Calculated properties

We ran rev-vdW-DF2 on an adlayer of OH on Ir(100) (1.19 nm² cell) (remark: at best metastable in rev-vdW-DF2) and found that its work function of the adsorbate-covered surface at 15.1 per nm² is 5.29 eV and its average QTAIM (Bader) charge per adsorbate at 15.1 nm⁻² is -0.39 e.
We ran G0W0@ωB97X-D3(BJ)//ωB97X-D3(BJ) on gaseous ZrCl(OH) (name: chloro(hydroxo)zirconium) (remark: not checked against measurements; a ground state's spin is unsure) and found that its BE of occupied level 1 (levels counted from the highest, degeneracies grouped) is 7.0 eV, its BE of occupied level 2 (levels counted from the highest, degeneracies grouped) is 7.3 eV, its BE of occupied level 3 (levels counted from the highest, degeneracies grouped) is 11.5 eV, its BE of occupied level 4 (levels counted from the highest, degeneracies grouped) is 12.1 eV, its BE of occupied level 5 (levels counted from the highest, degeneracies grouped) is 12.5 eV and its BE of occupied level 6 (levels counted from the highest, degeneracies grouped) is 17.0 eV.